Simulation summary

Calculations on AgSbSeS2 in Cm with PET-OMat-S (machine-learned potential) yield a transverse speed of sound in a polycrystal of 1.528 km/s and an elastic Debye temperature of 171.8 K.